Calculated properties

crystal; symmetry; theory; ⟨V_Bader⟩(Zr) [Å³]; ⟨V_Bader⟩(Pd) [Å³]; ⟨V_Bader⟩(Pt) [Å³]; ⟨V_Bader⟩(Al) [Å³]
hexagonal Zr3Pd2PtAl3; P-62m; r2SCAN meta-GGA; 14.4; 26.9; 32.1; 10.2